Task: estimate the SevenNet-l3i5 (machine-learned potential) result for Ti2FeIr2PdZnGa (I212121) (-2.4% uniaxial strain along [100]) (remark: doubtful: it relaxed to a cell whose proportions differ from the given one's by over 8%).
Answer: volume 14.2 Å³/atom

Task: estimate the SevenNet-l3i5 (machine-learned potential) result for CaZnPH (P63mc).
Answer: volume 17.1 Å³/atom

Q: What does optB88-vdW give for ZrMo2Se8 (P-3m1)?
A: The volume is 29.2 Å³/atom.

Task: estimate the PET-OMat-S (machine-learned potential) result for Ba6SiGeO2 (I-42m) (-1.5% uniaxial deformation along [110]).
Answer: volume 31.6 Å³/atom